Calculated properties

F_O defect in a-In-Zn-O (In/Zn = 1/2), mean over sites, Fermi level at the conduction band minimum, against ½F2 and ½O2
functional: HISS
remark: a learned potential made the glass; not checked against measurements; some sites trap no further electrons
defect formation energy, q = +1: -0.94 eV

non-crystalline Al2O3 with 7.2 surface OH groups per square nanometer, reaction CHO2* + H2 → HCOOH + H* at a full inhibitor layer of HCOOH (bound by HCOOH + OH* → CHO2* + H2O; 4.5 per nm²), 1.11 nm² cell, gas at 10 Pa
functional: transition-state theory on rev-vdW-DF2//r2SCAN+rVV10
remark: r2SCAN+rVV10 missed its lab check on layers' densities and losses; one patch of a glass that a learned potential made; the slab has a lower form
Arrhenius activation energy E_a with the adsorbed state as initial state, T = 250 °C: 1.44 eV
log10 k_fwd (k_fwd in s⁻¹, adsorbed reactant) at 250 °C: -2.9
log10(k_rev/s⁻¹) at 250 °C: 11.4
Arrhenius activation energy of the gaseous product's desorption step, 250 °C: 0.88 eV
log10[k_des(product) (s⁻¹)] at 250 °C: 8.6
log10 of the reaction probability per surface collision at 250 °C: -18.6

bilayer HfS2 (antiparallel, AbC AcB stacking), under a vertical pressure of 1 GPa, sites lettered from the bottom, anions in capitals
functional: optB86b-vdW
remark: not checked against measurements
absolute VBM position (referenced to the vacuum above): -6.420 eV
conduction band edge E_c relative to the vacuum level on the upper side: -5.305 eV

amorphous multicomponent oxide with In, Ga and Zn cations in a mole ratio of 10:1:1, O atom (neighbours In at 2.07 Å (which has 5 O), In at 2.10 Å (6 O), In at 2.13 Å (6 O); 2.88 Å from the defect) at an O vacancy (charge 0; the missing O was bonded to 3 In; nearest metals In at 1.9 Å, In at 2.0 Å, In at 2.3 Å, In at 3.5 Å and In at 3.8 Å)
functional: r2SCAN ΔSCF
remark: not checked against measurements; a learned potential made the glass; it may ionize in a larger cell
O 1s BE shift vs. mean O BE of the defect-free film: -0.57 eV